Within r2SCAN meta-GGA, SrGa2Se4 (strontium selenogallate) in Cccm is found to have a crystal density of 4.73 g/cm³, an energy relative to the most stable decomposition products of 6 meV/atom and a cohesive energy of the solid of 3.75 eV atom⁻¹. CoAgPO4 in P-1 was studied in r2SCAN+U, where its crystal density equals 5.30 g/cm³ and its energy relative to the most stable decomposition products equals -7 meV/atom. Mo16Ni31In in Fmm2 (no spin) was studied in r2SCAN meta-GGA, where its crystal density equals 9.82 g/cm³, its cohesive energy of the solid equals 4.94 eV atom⁻¹ and its D(E_F) equals 0.679 per eV per atom. Within r2SCAN meta-GGA, Ta4HfBa3O15 in Pc is found to have a crystal density of 7.98 g/cm³, an energy relative to the most stable decomposition products of 5 meV/atom and a cohesive energy of the solid of 7.14 eV atom⁻¹. Within r2SCAN meta-GGA, Ru5Si3 in Pbam is found to have a crystal density of 9.52 g/cm³, an energy relative to the most stable decomposition products of 38 meV/atom, a cohesive energy of the solid of 6.14 eV atom⁻¹ and a D(E_F) of 0.66 per eV per atom. Within r2SCAN meta-GGA, Mg5Nb5O17 in Pnnm is found to have a crystal density of 4.34 g/cm³, an energy relative to the most stable decomposition products of 232 meV/atom, a cohesive energy of the solid of 6.05 eV atom⁻¹ and a D(E_F) of 0.11 per eV per atom. Be2ZnSe3 in Cc was studied in r2SCAN meta-GGA, where its crystal density equals 4.69 g/cm³, its energy relative to the most stable decomposition products equals 14 meV/atom and its cohesive energy of the solid equals 3.67 eV atom⁻¹. Within r2SCAN meta-GGA, ZnCu2GeTe2S2 in Pmn21 is found to have a crystal density of 5.36 g/cm³, an energy relative to the most stable decomposition products of 53 meV/atom and a cohesive energy of the solid of 3.31 eV atom⁻¹. Within r2SCAN meta-GGA, Zr3O in R32 is found to have a crystal density of 6.69 g/cm³, an energy relative to the most stable decomposition products of -12 meV/atom, a cohesive energy of the solid of 6.48 eV atom⁻¹ and a D(E_F) of 0.37 per eV per atom. Within r2SCAN meta-GGA, Sr3Sn2O7 in Cmcm is found to have a crystal density of 5.97 g/cm³, an energy relative to the most stable decomposition products of 1 meV/atom and a cohesive energy of the solid of 5.22 eV atom⁻¹. Within r2SCAN meta-GGA, GaTcSi in P4/nmm is found to have a crystal density of 8.03 g/cm³, an energy relative to the most stable decomposition products of -73 meV/atom and a cohesive energy of the solid of 5.09 eV atom⁻¹. Within r2SCAN+rVV10, AuCu2Y4Sb8 in I-42m is found to have a crystal density of 7.59 g/cm³, an energy relative to the most stable decomposition products of 33 meV/atom, a cohesive energy of the solid of 4.20 eV atom⁻¹ and a D(E_F) of 0.28 per eV per atom.